Computed values

## SnSi3O6 (space group R-3)
HSE06 results
remark: doubtful: it includes the strain energy of another functional's geometry
E − E(R3 order, 46% unlike pairs): 31.39 meV per atom

## Mg2HfGeO6 (space group R3), R3 order with 23% unlike pairs
HSE06 results
E − E(R3 order, 46% unlike pairs): 68.27 meV per atom